NbC in Fm-3m, constrained to the ZrC lattice / PET-MAD-S 1.6 (machine-learned potential) (remark: without LO-TO splitting) / highest zone-center phonon frequency 345 cm-1; vs measured: unstrained NbC (Fm-3m): zone-centre TO phonon = 17 THz (zone-centre optical mode, TO and LO not distinguished)
Cd3ZnI8, sheet / AM05 / electron affinity 3.56 eV